DFT results

| Compound | System | Functional | Remark | Result |
|---|---|---|---|---|
| bare Cu(100) substrate | ordered monolayer of the phosphonic acid C12H24F3O3P (R-PO(OH)2 → RPO3H* + ½ H2, R = 12,12,12-trifluorododecyl) | BEEF-vdW on rev-vdW-DF2 geometries | not checked against measurements; a small difference, which magnifies errors | reaction energy per added molecule (on going from 3.16 to 3.94 per nm², negative if favourable) -2.1 eV; reaction energy per added molecule (on going from 3.94 to 4.51 per nm², negative if favourable) -1.7 eV |
| bare Co(0001) substrate | ordered monolayer of the carboxylic acid C12H24O3 (R-COOH → RCOO* + ½ H2, R = 11-hydroxyundecyl) | BEEF-vdW on rev-vdW-DF2 geometries | not checked against measurements; a small difference, which magnifies errors | reaction energy per added molecule (on going from 3.81 to 4.76 per nm², negative if favourable) -1.6 eV; reaction energy per added molecule (on going from 4.76 to 5.44 per nm², negative if favourable) -0.1 eV |